First-principles data

BaHBr2 in P2/m, Sr substituting for Ba (10-fold site), 1 in 8; hybrid DFT (HSE06); substitution energy: 0.51 eV
rock-salt InTe, Al-on-In substitution (AlIn), 1 in 16; DFT (PBEsol); substitution energy: 0.16 eV
A15 Nb$_{3}$Ge, Pb-on-Ge substitution (PbGe), 1 in 8; DFT-LDA (remark: doubtful: it includes the strain energy of another functional's geometry); substitution energy: 1.65 eV
ScFe$_{2}$CP in No. 63, Mn-on-Sc substitution (MnSc), 1 in 6; DFT (r2SCAN) (remark: doubtful: the cells may be in different spin or electronic states, so their differences needn't come from the stated change); substitution energy: 2.79 eV
W$_{3}$Mo$_{5}$ in No. 229, Pb-on-Mo substitution (PbMo) (next to 8 Mo), 1 in 20; DFT (PBEsol); substitution energy: 2.15 eV
antiperovskite Sr$_{3}$SnO in No. 221, Te-on-Sn substitution (TeSn), 1 in 8; DFT (r2SCAN) (remark: doubtful); substitution energy: -0.36 eV
HfPdAgIn in No. 216, Cd-on-In substitution (CdIn), 1 in 8; DFT (PBEsol) (remark: doubtful); substitution energy: 0.30 eV
YWN$_{2}$ in No. 62, P-on-N substitution (PN) (next to 3 W and 3 Y), 1 in 16; DFT (r2SCAN); substitution energy: 2.72 eV
Zr$_{3}$SiO$_{8}$ in No. 121, F-on-O substitution (FO) (4-fold site), 1 in 32; hybrid DFT (HSE06); substitution energy: 1.81 eV
Ti$_{3}$WAl$_{2}$C$_{2}$ in No. 156, Zr-on-Ti substitution (ZrTi) (site 2 of 3), 1 in 12; optB86b-vdW (remark: doubtful: it includes the strain energy of another functional's geometry); substitution energy: 0.41 eV
MnNiCu$_{2}$ in No. 139, vanadium-on-Mn substitution, 1 in 9; MACE-MPA-0 (machine-learned potential); substitution energy: 0.35 eV
Sc$_{3}$ZrO$_{6}$ in No. 11, As-on-O substitution (AsO) (site 2 of 6), 1 in 24; DFT (r2SCAN); substitution energy: 7.54 eV
chalcopyrite ZnSiAs$_{2}$, Sb-on-As substitution (SbAs), 1 in 16; hybrid DFT (HSE06); substitution energy: 0.73 eV
PbO$_{2}$ in No. 62, Br-on-O substitution (BrO) (4-fold site), 1 in 16; hybrid DFT (HSE06); substitution energy: 1.76 eV
Mo$_{4}$C$_{3}$Si in No. 25, In-on-Si substitution (InSi), 1 in 4; DFT (r2SCAN); substitution energy: 4.49 eV
Sc$_{2}$RuBi in No. 123, Zr-on-Sc substitution (ZrSc), 1 in 16; hybrid DFT (HSE06) (remark: doubtful: it includes the strain energy of another functional's geometry); substitution energy: 0.49 eV
LaMnSiN in No. 129, Fe-on-Mn substitution (FeMn), 1 in 8; DFT (PBEsol); substitution energy: -0.30 eV
Sn$_{3}$GeS$_{3}$Se$_{5}$ in No. 156, In-on-Sn substitution (InSn) (site 2 of 3), 1 in 12; r2SCAN+rVV10; substitution energy: 0.36 eV
2H-VS2 in P63/mmc, Ta substituting for V, 1 in 8; rev-vdW-DF2; substitution energy: -0.32 eV
GaAl7P8 in P-42m, Si substituting for Al (site 2 of 4), 1 in 14; DFT (r2SCAN); substitution energy: 2.03 eV
SnGeSi$_{6}$ in No. 156, Ga-on-Ge substitution (GaGe), 1 in 4; r2SCAN+SOC (remark: doubtful: it includes the strain energy of another functional's geometry); substitution energy: 0.22 eV
D022 NbPd$_{3}$ in No. 139, Sr-on-Nb substitution (SrNb), 1 in 9; mBEEF (remark: doubtful: it includes the strain energy of another functional's geometry); substitution energy: 1.04 eV
FePt$_{3}$ in No. 123, Cr-on-Pt substitution (CrPt) (site 2 of 2), 1 in 24; DFT (PBEsol) (remark: doubtful: the run may have ended in a false, metastable or unconverged electronic or spin state); substitution energy: 0.24 eV
YB$_{4}$ in No. 127, Al-on-B substitution (AlB) (site 1 of 3), 1 in 32; DFT-LDA (remark: doubtful: it includes the strain energy of another functional's geometry); substitution energy: 5.32 eV
CrCoGe in No. 194, Si-on-Ge substitution (SiGe), 1 in 12; r2SCAN+rVV10; substitution energy: -0.57 eV
Hf$_{3}$AlCN in No. 164, Si-on-C substitution (SiC), 1 in 8; DFT (r2SCAN) (remark: doubtful); substitution energy: 3.89 eV
Ba$_{3}$GeO$_{5}$ in No. 215, Na-on-Ba substitution (NaBa), 1 in 12; r2SCAN+D3(BJ); substitution energy: 3.85 eV
Ba3Cu4Sb4 in P-1, Ni substituting for Cu (3-fold site), 1 in 12; DFT (r2SCAN); substitution energy: 0.05 eV
TaW$_{3}$Se$_{5}$Te$_{3}$ in No. 156, As-on-Se substitution (AsSe) (site 1 of 5), 1 in 15; PET-OMAD-S (machine-learned potential) (remark: doubtful: it includes the strain energy of another functional's geometry); substitution energy: 1.13 eV
La$_{9}$In$_{3}$N$_{2}$ in No. 164, C-on-N substitution (CN), 1 in 4; hybrid DFT (HSE06); substitution energy: 2.25 eV
Hf$_{5}$N$_{2}$ in No. 2, Bi-on-Hf substitution (BiHf) (site 3 of 3), 1 in 20; hybrid DFT (HSE06); substitution energy: 3.67 eV
Ta$_{5}$Mo in No. 12, Sc-on-Ta substitution (ScTa) (site 3 of 3), 1 in 20; r2SCAN+D3(BJ)-ATM; substitution energy: 0.78 eV